DFT results

Compound  Symmetry  Theory  Remark  ΔEf [eV per atom]  experiment
Co₂IrTi  No. 123  DFT (LDA)  -  -0.51  -
PdSnY  No. 189  MS1  doubtful: it includes the strain energy of another functional's geometry  -1.07  -
CoGe₂Ir  No. 31  DFT (LDA)  doubtful: it includes the strain energy of another functional's geometry  -0.24  -
CuMg₂Pt  No. 225  SCAN+rVV10  -  -0.64  -
PdPtRuTi  No. 47  DFT-PBEsol  -  -0.58  -
AlMo₂Rh  No. 47  GAM  -  -0.19  -
OSbYZn  No. 166  DFT-r2SCAN  -  -1.80  -
A15 SnV₃  No. 223  PET-OMat-S (machine-learned potential)  -  -0.07  formation enthalpy = -66.9 kJ/mol (cubic, 298 K)
PtS₃Se₃Zr₂  No. 156  r2SCAN+D3(BJ)  -  -1.30  -
LiNbTe₂  No. 194  LAK  -  -0.66  -
MoSe₄Zr  No. 187  MACE-MPA-0 (machine-learned potential)  doubtful: it includes the strain energy of another functional's geometry  -0.88  -
P₅Ti₄  No. 87  DFT (LDA)  -  -1.02  -
As₄BeMgPb₂  No. 82  PET-OMAD-S (machine-learned potential)  -  -0.02  -
LaNiPt  No. 74  PET-OMat-S (machine-learned potential)  -  -0.74  -
Ga₃Ru₄Zr  No. 123  DFT-PBEsol  -  -0.46  -
GaHK  No. 166  WC  -  -0.27  -